LaMg8Sb6 (space group #148) was studied in r2SCAN, where its theoretical electronic band gap equals 0.00 eV.

Within r2SCAN, a neutral vacant Si site (Va(Si)) (site 3 of 6) in C7GeSi6Sn2 (space group #8) (32-atom simulation cell, with respect to the elemental phases) (remark: doubtful: the cell, or its vacuum, may be too small for this result) is found to have a defect formation enthalpy ΔH_f of 4.43 eV.

Within HSE06, a neutral vacant As site (Va(As)) in AsIn4P3 (space group #24) (calculated in a cell of 32 atoms) (remark: doubtful) is found to have a total spin moment per cell of 0.250 Bohr magnetons and a maximum spin magnetic moment on a single atom of 0.043 Bohr magnetons.

Within r2SCAN, a (110) slab of AlGaGe (~11 Å thick, indexed on the ordered crystal's axes, outermost Al replaced by Mg) is found to have an electronic density of states near the Fermi level (within about 0.2 eV) of 0.349 states/eV per atom.

Within WC, Hf2CN4 (space group P-3m1) (remark: doubtful: it includes the strain energy of another functional's geometry) is found to have a formation energy from the elements of -1.17 eV per atom.

Within EAM (force field), CoFe4Pt3 (space group #139) is found to have a min. optical phonon freq. at Γ (imag. as negative) of 83.24 1/cm.

Bi at the Ta position (Bi(Ta)) (next to 2 Mo, 2 Ta and 4 W) in Mo2Ta3W3 (space group #38) (1 out of 12) was studied in r2SCAN+SOC (remark: doubtful: it includes the strain energy of another functional's geometry), where its substitutional energy equals 3.38 eV.

Within TASK, the (0001) surface plane of MgNiO3 (space group #148) (film thickness 13.5 Å) is found to have a CBM depth below vacuum of 5.44 eV.

Within BEEF-vdW, a neutral Sn interstitial in AuCu6Sn5 (space group P-6m2) (36-atom cell) is found to have an electronic density of states near the Fermi level (within about 0.4 eV) of 0.340 states/eV per atom.

Within r2SCAN, a neutral Ir-on-Sn antisite defect (Ir(Sn)) in Ir4Sn4Sr3 (space group #121) (calculated in a cell of 33 atoms) is found to have an average outward displacement of the defect's nearest neighbors of -0.094 angstrom and a maximum host-atom displacement of 0.207 angstrom.

S at the O position (S(O)) in cubic perovskite O3SiSr (1 out of 24) was studied in HSE06, where its theoretical largest spacing between adjacent energy levels near the Fermi level equals 4.011 eV and its theoretical energy gap between occupied and unoccupied states equals 4.011 eV.

Within vdW-DF2, Cu2O3Sr (space group #59) is found to have an optical reflectivity at a wavelength of 589 nm of 17.07 %, an index of refraction at 589 nm of 1.762, an extinction coefficient at 589 nm of 0.933, an index of refraction at 193 nm of 1.475 and an extinction coefficient at 193 nm of 0.947.

Within PBEsol, AgCdLiSSe3Si (space group #1) is found to have a mean atomic volume of 23.3 Å^3/atom.

Within PBEsol, Cd2S5SeTe2Zn6 (space group #8) is found to have a hole effective mass m_h* harmonically averaged over directions of 0.252 m_0 and a CdZn3Se3Te–CdZn3S3Te mixing energy (Imm2 endmembers as reference) of 0.827 meV/atom.

Measurements on AsN2U2 (P-3m1) find an ordered moment of 1.3 μB (for U, 4.2 K). Within OFR2, AsN2U2 (space group #164) is found to have an electronic density of states near the Fermi level (within about 0.2 eV) of 1.024 states/eV per atom, a spin polarization near E_F of 86.35 % and a maximum spin magnetic moment on a single atom of 1.474 Bohr magnetons.

Within PET-OMat-S (machine-learned potential), S at the I position (S(I)) (4-fold site) in EuI2 (space group #14) (1 out of 16) is found to have a substitutional energy of 0.04 eV.

Al at the Sn position (Al(Sn)) in In2O8SnTe (space group #65) (1 out of 4) was studied in PBEsol, where its substitutional energy equals -1.00 eV.

Si at the Al position (Si(Al)) in L21 AlCo2Ti (1 out of 8) was studied in r2SCAN, where its substitutional energy equals -0.45 eV.

The (001) surface plane of CrHf2N3 (space group #139) (film thickness 13.1 Å) was studied in r2SCAN+rVV10, where its total magnetic moment per atom equals 0.49 μB/atom.

As3Ga8P5 (space group #1) was studied in LDA, where its theoretical largest spacing between adjacent energy levels near the Fermi level equals 0.934 eV and its theoretical energy gap between occupied and unoccupied states equals 0.934 eV.

Within PBEsol, Cl at the O position (Cl(O)) (site 3 of 4) in Ruddlesden–Popper Ca3Mn2O7 (space group #36) (1 out of 28) (remark: not the ground state) is found to have a substitutional energy of 3.08 eV.

The (010) surface of Al5NAs4 (space group Cm) (3.8 Å film) was studied in PBEsol, where its CBM depth below vacuum equals 3.62 eV.

A neutral C interstitial (C(i)) in NiPd3Sb8 (space group #148) (calculated in a cell of 24 atoms) was studied in PBEsol, where its electronic density of states near the Fermi level (within about 0.4 eV) equals 0.382 states/eV per atom.

Ba4Sr5Ir (space group I4/mmm) was studied in OFR2, where its electronic density of states near the Fermi level (within about 0.4 eV) equals 1.162 states/eV per atom.

Within r2SCAN, the (110) surface plane of GaNiV (space group #107) (film thickness 3.8 Å) is found to have a γ_surf of 1.89 J m-2.

Within HSE06, Ba at the Rb position (Ba(Rb)) (next to 3 Cu, 4 K, 4 Rb and 3 Sb) in CuK2Rb3Sb2 (space group #166) (1 out of 12) (remark: doubtful) is found to have a substitutional energy of 0.27 eV.

Within r2SCAN, Fe4PtPd (space group F-43m) is found to have an electronic density of states near the Fermi level (within about 0.4 eV) of 0.491 states/eV per atom, a spin polarization near E_F of -48.18 % and a maximum spin magnetic moment on a single atom of 2.919 Bohr magnetons.

CuNi5V2 (space group #65) was studied in SevenNet-l3i5 (machine-learned potential), where its elastic Debye temperature θ_D equals 407.8 K.

Within PBEsol, Sb at the In position (Sb(In)) (next to 2 P and 2 Te) in AgIn3P2Te2 (space group #115) (1 out of 12) is found to have a substitutional energy of 1.66 eV.

Within PBEsol, a neutral Sr-on-Ir antisite defect (Sr(Ir)) in double perovskite CeIrO6Sr2 (calculated in a cell of 40 atoms) is found to have an electronic density of states near the Fermi level (within about 0.4 eV) of 0.322 states/eV per atom, a spin polarization near E_F of -53.88 % and a total spin moment per cell of 4.995 Bohr magnetons.

Vanadium at the Ta position in Sn4TaTi (space group #140) (1 out of 4) was studied in rev-vdW-DF2 (remark: doubtful: it includes the strain energy of another functional's geometry), where its substitutional energy equals -0.11 eV.

Within PBEsol, the (110) surface plane of FeNi5 (space group #123) (film thickness 6.9 Å) is found to have a WF of 4.89 eV.